First-principles data

Compound; Method; Remark; Result
Co3Al deposited on a-ZrO2; r2SCAN with HSE06 band edges; "a learned potential made the glass; doubtful"; p-SBH 3.835 eV
crystalline IrTa deposited on a-Al2O3, with 2 interfacial O atoms per nm²; r2SCAN with HSE06 band edges; "a learned potential made the glass; doubtful"; p-SBH 4.029 eV
a-Hf0.9Sc0.1O1.95/GaN heterojunction; r2SCAN with hybrid band edges; a learned potential made the glass; valence band offset (barrier for holes from GaN into Hf0.9Sc0.1O1.95) 1.171 eV
Y3Os deposited on a-SiO2; r2SCAN with HSE06 band edges; "a learned potential made the glass; doubtful"; p-SBH 6.077 eV
amorphous Al0.8Sm0.2O1.5 on 4H-SiC; r2SCAN with hybrid band edges; "a learned potential made the glass; 4f levels left out"; valence band offset (barrier for holes from 4H-SiC into Al0.8Sm0.2O1.5) 2.873 eV
crystalline HfNbN2 on amorphous HfO2; r2SCAN with HSE06 band edges; "a learned potential made the glass; doubtful"; p-SBH 3.63 eV
Tc3Al deposited on a-ZrO2; r2SCAN with HSE06 band edges; "a learned potential made the glass; doubtful"; p-SBH 3.874 eV
crystalline TaC on amorphous HfSiO4; r2SCAN with HSE06 band edges; "a learned potential made the glass; doubtful"; p-SBH 4.295 eV
a-Al2Zr2O7/4H-SiC heterojunction; r2SCAN with hybrid band edges; a learned potential made the glass; valence band offset (barrier for holes from 4H-SiC into Al2Zr2O7) 2.51 eV
largely disordered Sr deposited on a-ZrO2, with 2 interfacial O atoms per nm²; r2SCAN with HSE06 band edges; "a learned potential made the glass; doubtful"; p-SBH 4.445 eV
crystalline Zr3MoC4 deposited on a-Al2O3, with 2 interfacial O atoms per nm²; r2SCAN with HSE06 band edges; "a learned potential made the glass; doubtful"; p-SBH 4.503 eV
crystalline ZrAlN2 deposited on a-ZrO2, with 4.5 interfacial O atoms per nm²; r2SCAN with HSE06 band edges; "a learned potential made the glass; doubtful"; p-SBH 4.277 eV
a-Zr0.9La0.1O1.95/4H-SiC heterojunction; r2SCAN with hybrid band edges; a learned potential made the glass; valence band offset (barrier for holes from 4H-SiC into Zr0.9La0.1O1.95) 2.153 eV
crystalline Zr3Nb deposited on a-HfSiO4, with 7 interfacial O atoms per nm²; r2SCAN with HSE06 band edges; "a learned potential made the glass; doubtful"; p-SBH 4.842 eV
PbI2 monolayer/NiAl(110); r2SCAN+rVV10 with HSE06 band edges; this method failed a lab check: a barrier's change between two contacts, against spectra; p-SBH 2.134 eV
BiOBr monolayer/Td-WTe2; r2SCAN+rVV10 with HSE06 band edges; this method failed a lab check: a barrier's change between two contacts, against spectra; p-SBH 3.279 eV
Bi3Ni on amorphous HfO2; r2SCAN with HSE06 band edges; "a learned potential made the glass; doubtful"; p-SBH 3.426 eV
crystalline Mo3Ta deposited on a-ZrO2; r2SCAN with HSE06 band edges; "a learned potential made the glass; doubtful"; p-SBH 3.833 eV
tetragonal TiAlN2(001) [rock salt (100)] on top of tetragonal Pb2ZrTiO6(110) [perovskite (100)]; r2SCAN+rVV10 with HSE06 band edges; this method failed a lab check: a barrier's change between two metals on one substrate; p-SBH 2.82 eV
crystalline NbTiC2 on amorphous Al2O3; r2SCAN with HSE06 band edges; "a learned potential made the glass; doubtful"; p-SBH 4.306 eV
FeW deposited on a-SiO2; r2SCAN with HSE06 band edges; "a learned potential made the glass; doubtful"; p-SBH 5.009 eV
crystalline Ti3VN4 deposited on a-HfO2, with 4.5 interfacial O atoms per nm²; r2SCAN with HSE06 band edges; "a learned potential made the glass; doubtful"; p-SBH 2.973 eV
a-Nb0.8Y0.2O2.3/GaN heterojunction; r2SCAN with hybrid band edges; a learned potential made the glass; valence band offset (barrier for holes from GaN into Nb0.8Y0.2O2.3) 1.297 eV
crystalline MoWN2 deposited on a-Al2O3; r2SCAN with HSE06 band edges; "a learned potential made the glass; doubtful"; p-SBH 3.796 eV